DFT results

Compound	Case	Method	Remark	Result
unsupported 8-cation-layer (011) slab cleaved from ferroelectric o-Hf0.5Zr0.5O2 (Pca21)	polar axis c, Hf and Zr in alternate planes, with 1 × (O replaced by NH) on each face per 37 Å² cell	one-shot HSE06 on r2SCAN+rVV10 orbitals and geometries	not checked against measurements; includes the effect of the field from its faces' net charge; the bare film is only metastable; it may have no barrier to the lower form; only metastable	energy change from the bare film (per O replaced by NH, taking up NH3 and giving off H2O, negative if favorable) 1.020 eV
a free-standing (001) film of 2 cation layers cut from tetragonal (P42/nmc) HfO2	indexed on a 3.6 × 3.6 × 5.2 Å cell, with 2 H2O taken up on each face per 25 Å² cell	r2SCAN+rVV10	this method missed its lab check; it may have no barrier to the lower form; the bare film was held to its symmetry; only metastable	energy change from the bare film (per H2O taken up, negative if favorable) -1.288 eV
free-standing (111) slab of nonpolar orthorhombic (Pbcn) ZrO2 with 5 cation layers	indexed on a 5.0 × 5.6 × 5.2 Å cell, with 1 HF taken up on each face per 48 Å² cell	r2SCAN on r2SCAN+rVV10 geometries	not checked against measurements; the Pbcn crystal isn't quite a minimum; the bare film is only metastable; it may have no barrier to the lower form; only metastable	energy change from the bare film (per HF taken up, negative if favorable) -2.349 eV